DFT results

Within HISS+SOC, NbPt2Cu (Pmmm) (lattice fixed to that of WPt2Cu) is found to have a density of states within about 0.2 eV of the Fermi level of 0.357 states/eV per atom and a mean Fermi velocity of 7.921 10⁵ m/s. MgZrIrCo (F-43m) (+3% (110) biaxial strain, out-of-plane dimension fixed) was studied in MN15-L, where its density of states within about 0.2 eV of the Fermi level equals 0.367 states/eV per atom and its mean Fermi velocity equals 3.368 10⁵ m/s. TiO (P-62m) (-0.8% biaxial strain in the (10-10) plane) was studied in LDA, where its density of states within about 0.2 eV of the Fermi level equals 0.141 states/eV per atom, its energy relative to the unstrained cell equals 2.024 meV/atom and its mean in-plane stress, positive in tension equals -4.175 GPa. Au2AgZn (P4/mmm) (6 GPa) was studied in r²SCAN+SOC, where its density of states within about 0.2 eV of the Fermi level equals 0.261 states/eV per atom and its mean Fermi velocity equals 10.57 10⁵ m/s. Within HSE06, Mo2RhPt (Pmmm) is found to have a density of states within about 0.2 eV of the Fermi level of 0.531 states/eV per atom and a mean Fermi velocity of 5.574 10⁵ m/s. MgYIr2Ge2 (P-3m1) was studied in LDA, where its density of states within about 0.2 eV of the Fermi level equals 0.440 states/eV per atom. Within v2-sregTM, B2 rhodium aluminide (Pm-3m) (uniaxial strain ε = +2% along [110]) is found to have a density of states within about 0.2 eV of the Fermi level of 0.298 states/eV per atom and a mean Fermi velocity of 5.280 10⁵ m/s. Within PBEsol+SOC, MgFeNi2C (P4/mmm) (-1.5% uniaxial strain along [100], other dimensions held) is found to have a density of states within about 0.2 eV of the Fermi level of 0.477 states/eV per atom, a largest spin moment on one atom of 0.345 μB and a largest orbital moment on one atom, in size of 0.033 μB. Within LDA, HfTiPtSe6 (P3m1) is found to have a density of states within about 0.2 eV of the Fermi level of 0.212 states/eV per atom. Within r2SCAN, AuAl4Si (P4/mmm) is found to have a density of states within about 0.2 eV of the Fermi level of 0.230 states/eV per atom. Within r²SCAN+SOC, V2Pb (I4/mmm) is found to have a density of states within about 0.2 eV of the Fermi level of 0.647 states/eV per atom and a mean Fermi velocity of 2.844 10⁵ m/s. Within vdW-DF3-opt1, Ti2Ru3AgAl2 (I-4m2) is found to have a density of states within about 0.2 eV of the Fermi level of 0.417 states/eV per atom. YRu2AsSi (I4mm) was studied in MS2, where its density of states within about 0.2 eV of the Fermi level equals 0.344 states/eV per atom. Experimentally, unstrained MnGaGe (Cu2Sb type, P4/nmm) has an ordered moment of 1.66 μB (for Mn, M(I) site). MnGaGe (P4/nmm) (under biaxial strain of -1.2% in the (100) plane) was studied in MS-PBEl, where its density of states within about 0.2 eV of the Fermi level equals 0.410 states/eV per atom, its spin polarisation near the Fermi level equals 43.45 % and its largest spin moment on one atom equals 2.448 μB. Within r2SCAN, Pd2In3 (P-3m1) is found to have a density of states within about 0.2 eV of the Fermi level of 0.269 states/eV per atom. Within optB86b-vdW, Ir2CuZn3 (Cmmm) (lattice fixed to that of Ir2AuZn3) is found to have a density of states within about 0.2 eV of the Fermi level of 0.214 states/eV per atom. NbVN2 (Imm2) (-1.2% uniaxial strain along [001]) was studied in vdW-DF-cx, where its density of states within about 0.2 eV of the Fermi level equals 0.144 states/eV per atom. Within r2SCAN, ordered PbGe0.5Si2.5 (P3m1) is found to have a density of states within about 0.2 eV of the Fermi level of 0.134 states/eV per atom. PtNi2Si4 (R-3m) (6 GPa) was studied in r²SCAN+rVV10, where its density of states within about 0.2 eV of the Fermi level equals 0.246 states/eV per atom. Within optPBE-vdW, In2GaTe2Se (P-3m1) (+1.5% biaxial strain in the (11-20) plane) (remark: doubtful) is found to have a density of states within about 0.2 eV of the Fermi level of 0.469 states/eV per atom. Within rVV10, TiSeTe (P6_3mc) is found to have a density of states within about 0.2 eV of the Fermi level of 0.468 states/eV per atom. NaFePb2O6 (R3) was studied in rev-vdW-DF2+U, where its density of states within about 0.2 eV of the Fermi level equals 0.203 states/eV per atom, its spin polarisation near the Fermi level equals 69.58 % and its largest spin moment on one atom equals 3.301 μB. Within PBEsol, ordered Sn0.2Ge0.8 (R3m) (uniaxial strain ε = -0.8% along [0001]) is found to have a density of states within about 0.2 eV of the Fermi level of 0.052 states/eV per atom, an energy relative to the unstrained cell of 0.507 meV/atom and a uniaxial stress, positive in tension of -0.895 GPa. Within rVV10, Ge3S2Se3Te (P3m1) is found to have a density of states within about 0.2 eV of the Fermi level of 0.338 states/eV per atom. HfV5 (P-3m1) was studied in r2SCAN, where its density of states within about 0.2 eV of the Fermi level equals 1.512 states/eV per atom, its Drude plasma energy (mean over directions) equals 4.017 eV, its Drude plasma energy (in the basal plane) equals 3.804 eV, its Drude plasma energy (along c) equals 4.413 eV, its resistivity times mean free path, ρλ (mean over directions) equals 8.478 10⁻¹⁶ Ω m² and its resistivity times mean free path, ρλ (in the basal plane) equals 9.049 10⁻¹⁶ Ω m². Within PBEsol, MgMnCo2 (P4/mmm) (under biaxial strain of -2.25% in the (001) plane) is found to have a density of states within about 0.2 eV of the Fermi level of 0.736 states/eV per atom, a mean Fermi velocity of 2.141 10⁵ m/s, a spin polarisation near the Fermi level of 70.06 %, a largest spin moment on one atom of 1.916 μB, an energy relative to the unstrained cell of 8.779 meV/atom and a mean in-plane stress, positive in tension of -5.291 GPa. IrCuAl2 (Fm-3m) was studied in HSE06, where its density of states within about 0.2 eV of the Fermi level equals 0.291 states/eV per atom, its mean Fermi velocity equals 10.12 10⁵ m/s, its shear modulus (Hill average) equals 57.48 GPa, its Young's modulus (Hill average) equals 156.1 GPa, its elastic constant C11 equals 209.9 GPa and its elastic constant C12 equals 169.2 GPa. ordered AlP0.75As0.25 (R-3m) was studied in HSE06, where its density of states within about 0.2 eV of the Fermi level equals 0.193 states/eV per atom, its shear modulus (Hill average) equals 64.58 GPa, its Young's modulus (Hill average) equals 161.3 GPa, its elastic constant C11 equals 196.1 GPa, its elastic constant C12 equals 69.68 GPa and its elastic constant C13 equals 61.59 GPa. Within r2SCAN, Lu2PdAg (P4/mmm) (uniaxial strain ε = +0.5% along [110]) (remark: doubtful) is found to have a density of states within about 0.2 eV of the Fermi level of 0.535 states/eV per atom and a mean Fermi velocity of 7.027 10⁵ m/s. Within r²SCAN+SOC, β-diniobium carbide is found to have a density of states within about 0.2 eV of the Fermi level of 0.416 states/eV per atom. ordered Ta0.25Nb0.75Mo (Pmmm) was studied in LDA (VWN), where its density of states within about 0.2 eV of the Fermi level equals 0.611 states/eV per atom. MgZr3N (Pmmm) (4 GPa) was studied in LDA, where its density of states within about 0.2 eV of the Fermi level equals 0.599 states/eV per atom.